First-principles data

DFT-PBEsol run on zirconium oxide Zr₄O in R-3, (01-12)-oriented surface finished: surface energy per unit area = 2.05 J m⁻²
r2SCAN+rVV10 run on Sr2PbO4-type cadmium stannate finished: modulus of rigidity (G) = 54 GPa, Young's modulus E = 146 GPa
r2SCAN+rVV10 run on Ir₂AsO₆ in C2/m finished: formation energy per atom = -0.84 eV/atom
r2SCAN+rVV10 run on LiGeSbSe₃ in Pmn2₁ finished: volume = 22.9 Å³/atom
DFT-r2SCAN run on CuPdTe4 in P2/m, (100) surface finished: work function Φ = 5.02 eV
an optimally tuned hybrid (PBE-based, with a spin-orbit correction) run on chalcopyrite CdSiAs2 in I-42d finished: excess of the minimum direct energy gap over Eg as predicted by the optimally tuned hybrid = 0.00 eV
r2SCAN+rVV10 run on Y-Zn compound YZn₂ in Fd-3m finished: volume = 18.5 Å³/atom
HSEsol run on magnesium cadmium beryllium telluride Mg₁₁Cd₄BeTe₁₆ in I-42m finished: calculated Eg = 2.67 eV
DFT-HSE06 run on Li₆Zn₃(BO₃)₄ in P-1 finished: calculated Eg = 5.61 eV
DFT-HSE06 run on Rb₂Ca₂Si₂O₇ in P-31m finished: calculated Eg^dir = 6.95 eV
DFT-r2SCAN run on FeCoSi2 in P21 finished: net spin moment = 0.26 Bohr magnetons per atom
r2SCAN+rVV10 run on zirconium lead carbide Zr₄PbC₂ in Cmcm finished: volume = 17.5 Å³/atom